Simulation summary

Compound & Space group & Case & Functional & Average distance between the defect Si atom and 4 neighboring O atoms [Å] & d$_{min}$(O–Si) at the defect [Å] & Total spin magnetic moment [μB] \\
\hline
cubic yttrium sesquioxide & Ia$\bar{3}$, no. 206 & (O$_\text{i}$ + Si$_\text{Y}$) complex, charge state -1, C1 symmetry & r2SCAN & 1.647 & 1.626 & 0 \\